Simulation summary

Task: estimate the RPBE//rev-vdW-DF2 result for F atom transfer from adsorbed SiClF3 to the Si-terminated (112) surface of tetragonal WSi2, leaving SiClF2*.
Answer: ETS relative to the gas-phase reactant 1.02 eV

Q: What does r²SCAN+rVV10//rev-vdW-DF2 give for AlClI2* dissociation to AlI2* + Cl* on the CoAl(110) surface exposing both Al and Co (remark: the same calculation in rev-vdW-DF2 missed its lab check; the slab's lower magnetic state isn't used)?
A: The ETS relative to the gas-phase reactant is -2.75 eV.